[MACE-MPA-0 (machine-learned potential)] rhombohedral Al₂InO₆Sc (R3, no. 146): Voigt–Reuss–Hill shear modulus = 91.13 GPa, isotropic Young's modulus in the Voigt–Reuss–Hill (VRH) scheme = 235.7 GPa, second-order elastic constant C11 = 340.4 GPa, second-order elastic constant C12 = 150.8 GPa, second-order elastic constant C13 = 112.6 GPa, second-order elastic constant C33 = 287.3 GPa
[PBE0@PBE] rhombohedral O₆Pb₂SnZr (R3m, no. 160): computed minimum direct band gap = 5.212 eV
[rVV10] hexagonal I₂MoP₂W (P-6m2, no. 187): density of electronic states g(E) within roughly 0.2 eV on either side of the Fermi level = 0.691 states/eV per atom
[GGA-PBEsol] rhombohedral CoNiSi₄ (R-3m, no. 166), +2% isotropic strain within the (0001) plane: density of electronic states g(E) within roughly 0.2 eV on either side of the Fermi level = 0.196 states/eV per atom, E_strain = 11.03 meV/atom
[PET-OMAD-S (machine-learned potential)] Ge5SeTe4 (I4/mmm): formation energy = -0.1 eV atom⁻¹
[SCAN] Bi₂GeTe₄, ultrathin sheet, +2% uniaxial strain along the shortest lattice vector, other dimensions fixed (remark: doubtful): conduction band minimum below the vacuum level = 4.5 eV
[DFT-LDA] hexagonal LiO₂Sc (P6₃/mmc, no. 194): electron band mass = 0.58 m₀
[DFT-LDA] rhombohedral S₃SeTeZn₅ (R3m, no. 160): B0 = 74 GPa
[GGA-PBE] NaCl-type BZr, same cell size and shape as ZrC: density of electronic states g(E) within roughly 0.2 eV on either side of the Fermi level = 0.528 states/eV per atom, mean carrier speed at the Fermi energy = 6.836 10⁵ m/s, Voigt–Reuss–Hill shear modulus = 106.2 GPa, isotropic Young's modulus in the Voigt–Reuss–Hill (VRH) scheme = 279.2 GPa, second-order elastic constant C11 = 550.4 GPa, second-order elastic constant C12 = 100.1 GPa
[SevenNet-0 (machine-learned potential)] FeSi-type CoSi: volume per atom = 11 A^3/atom
[SCAN] LiLu2Pt (Fm-3m), on the lattice of LiSc2Pt: density of electronic states g(E) within roughly 0.2 eV on either side of the Fermi level = 0.584 states/eV per atom, mean carrier speed at the Fermi energy = 3.342 10⁵ m/s
[r²SCAN] CrMoO₆, ultrathin sheet, under an in-plane biaxial strain of +1%: mean distance to the closest neighbouring atom = 1.704 Å, height difference Δz between the highest and lowest atoms = 5.969 Å, min. Cr–1NN distance = 1.578 Å, maximum distance from Cr to its first-shell neighbors = 1.597 Å